1. Ir(acac)3(a) + H(a) = Ir(acac)2(a) + Hacac(a) on Ir(100), Hacac: acetylacetone (enol), acac: acetylacetonate: optB88-vdW//rev-vdW-DF2 (remark: this method puts whole depositions too far uphill) reaction energy at infinite separation of the adsorbed species -1.93 eV
2. decomposition of surface-bound CH3OH to surface-bound CH2OH and H on Rh(111) with 11.9 coadsorbed F atoms per nm², simulation cell of 1.01 nm² in the surface plane: r²SCAN+rVV10//rev-vdW-DF2 (remark: not checked against measurements; includes a transfer of charge that depends on the cell, and is probably overstated; the slab's lower magnetic state isn't used) reaction energy at infinite separation of the adsorbed species 0.45 eV
3. RuAl(110) with a terrace Cl coverage of 6.0 nm⁻², etch step *RuCl + *Cl → RuCl2(g) (the Ru is an adatom, and takes Cl from the terrace), lateral cell area of 1.00 nm²: RPBE//r²SCAN+rVV10 (remark: not checked against measurements; its electronic state is in doubt; r2SCAN+rVV10's magnetism here may be an artefact; the open-shell product is less sure) energy of reaction with the products at infinite separation 2.79 eV, desorption energy of the gaseous reaction product 2.57 eV, negative of the adsorption energy of the gaseous product in its most stable adsorbed form found 2.75 eV
4. α-cristobalite SiO2(101) with 4.9 Q3 silanols per nm², etch step (*O)2SiF2 + HF(g) + NH3(g) → (*O)SiF3 + *OH + NH3(g) (HF breaking the Si-O back bond, with NH3 as the proton's relay; once the site has reacted with 1 HF), lateral cell area of 1.63 nm²: rev-vdW-DF2//r²SCAN+rVV10 (remark: not checked against measurements) overall reaction energy, separated reactants to separated products -0.31 eV, reaction energy ΔE = E(separated products) − E(separated reactants), best site found -0.44 eV, reaction energy from the separated reactants to the adsorbed products, before desorption -1.04 eV, desorption energy of the gaseous reaction product 0.74 eV